Calculated properties

When SnCl3 (C2/m) (at 4 GPa) is calculated with HSEsol (remark: doubtful: the cells may differ in a second way, such as a distortion that only some of them made, so their differences needn't come from the stated change), the calculated band gap is 2.70 eV.
When zinc-blende ZnO (-1.6% uniaxial strain along [110]) is calculated with DFT (PBEsol), the lowest optical phonon at the zone centre (negative if imaginary) is 383.3 cm⁻¹.
We ran hybrid DFT (HSE06) on BiScSeTe2 (R-3m) and found that its calculated smallest direct gap is 1.165 eV.
We ran DFT (PBEsol) on CdZnS2 (R3m) and found that its volume is 21.9 Å³ per atom.
When ScAuAg (I4mm) (+2% uniaxial strain along [110], other dimensions held) is calculated with DFT (PBEsol) (remark: without LO-TO splitting), the highest zone-center phonon frequency is 218 cm⁻¹.
We ran AFQMC on TeBiI (P3m1) and found that its cohesive energy is 2.522 eV/atom.
We ran DFT-LDA on LaLuNb2O8 (I-4) (remark: doubtful: it includes the strain energy of another functional's geometry) and found that its energy of mixing from LaNbO4 and LuNbO4 in the I41/a structure is 21.32 meV/atom.
We ran DFT (r2SCAN) on HfCd (P4/nmm) and found that its resistivity times mean free path, ρλ (along c) is 21.32 10⁻¹⁶ Ω m².
When RuNiCuAl2 (I4mm) (+1.2% uniaxial strain along [110]) is calculated with hybrid DFT (HSE06), the density of states within about 0.2 eV of the Fermi level is 0.282 states/eV per atom.
When SrMg2O3 (Immm) is calculated with DFT (r2SCAN), the elastic Debye temperature is 617.5 K.
When HfNb (Fd-3m) is calculated with DFT (r2SCAN), the density of states within about 0.2 eV of the Fermi level is 1.567 states/eV per atom and the mean Fermi velocity is 4.246 10⁵ m/s.
When GeC (R-3m) (-0.5% biaxial strain in the (0001) plane) is calculated with PET-OMat-S (machine-learned potential), the energy relative to the unstrained cell is 0.853 meV/atom and the mean in-plane stress, positive in tension is -2.222 GPa.
We ran DD-r2SCANH on chalcopyrite GaAlN2 and found that its calculated band gap is 4.84 eV.
We ran DFT (PBEsol) on BaSeO3 (P21/m) and found that its volume is 17.0 Å³ per atom.
We ran DFT (PBEsol) on InAlGaP2Sb (Cm) and found that its volume is 24.6 Å³ per atom.
We ran DFT-LDA on RuRhAl2 (Fm-3m) and found that its density of states within about 0.2 eV of the Fermi level is 0.290 states/eV per atom and its mean Fermi velocity is 8.051 10⁵ m/s.
When Ta2N (P63/mmc) is calculated with DFT (PBEsol), the formation energy is -0.80 eV per atom. In experiments on Ta2N (hexagonal), the formation enthalpy is -64.7 kcal/mol (298 K).
When Ba2LaBiO6 (R-3) is calculated with hybrid DFT (HSE06), the calculated smallest direct gap is 3.816 eV. Experimentally, Ba2LaBiO6 (monoclinic double perovskite, C2/m) has an optical gap of 1.77 eV (powder, diffuse reflectance).
When Rb2YScS4 (P-3m1) is calculated with optB88-vdW, the formation energy is -2.15 eV per atom.
When CsRbPb2Br6 (Pmn21) is calculated with DFT (r2SCAN), the mean electronic relative permittivity is 3.668 and the long-wavelength refractive index (mean over directions) is 1.915.
When LiCu2PSe4 (I-42m) is calculated with PET-MAD-S 1.6+D3(BJ) (machine-learned potential), the lowest optical phonon at the zone centre (negative if imaginary) is 54.54 cm⁻¹.
We ran PET-OMat-S (machine-learned potential) on LaNiB2 (Amm2) and found that its bulk modulus is 114 GPa.
We ran DFT (r2SCAN) on Mg2Sc2Cu3Zn (P-4m2) (on the lattice of Mg2Sc2Au3Zn) and found that its resistivity at 300 K is 24.5 μΩ cm.
We ran hybrid DFT (HSE06) on Ba2In3Ge (R-3m) and found that its formation energy is -0.46 eV per atom.
We ran DFT (r2SCAN) on PbZn2HgS4 (I-42m) and found that its hole mass (harmonic mean over directions) is 1.072 m_e and its highest zone-centre vibration of the computed cell is 292.5 cm⁻¹.
We ran PBEsol0 on AgBiO2 (C2/m) and found that its highest zone-centre vibration of the computed cell is 623.6 cm⁻¹.
We ran SevenNet-0 (machine-learned potential) on In3Ga2P4As (Imm2) (-1% biaxial strain in the (001) plane) and found that its lowest optical phonon at the zone centre (negative if imaginary) is 46.85 cm⁻¹.
When Rh6CuNiAl4 (I4/mmm) (-2.25% biaxial strain in the (100) plane) is calculated with DFT (PBEsol), the lowest optical phonon at the zone centre (negative if imaginary) is 53.49 cm⁻¹.
We ran DFT (r2SCAN) on GeSiO4 (P2/c) and found that its lattice constant a is 4.201 Å, its lattice constant b is 5.183 Å, its lattice constant c is 4.625 Å, its density is 5.432 g/cm³, its mean distance to the nearest neighbour is 1.784 Å and its β of the conventional cell is 91.25 °.
When HfPdGa (P-6m2) is calculated with hybrid DFT (HSE06), the density of states within about 0.2 eV of the Fermi level is 0.567 states/eV per atom and the mean Fermi velocity is 4.928 10⁵ m/s.
We ran DFT (r2SCAN) on Cu3NCl2I (Pm) and found that its mean distance from the Cu site to its first shell of neighbours is 1.858 Å.
We ran DFT (PBEsol) on NaAu3TiS4 (P-43m) and found that its lowest optical phonon at the zone centre (negative if imaginary) is 16.26 cm⁻¹ and its birefringence (extraordinary less ordinary index) is 0.000.